According to PBE0-D3(BJ), the gas-phase reaction SbBr2 → SbBr + Br has a Sb-Br bond length to the leaving ligand in the reactant of 2.490 Å, a total WMBO to the leaving ligand of 1.00, a relaxed force constant of the bond that breaks of 186 N/m, a QTAIM charge of the leaving ligand in the reactant of -0.46 e and an electronic dissociation energy to unrelaxed fragments of 284 kJ/mol.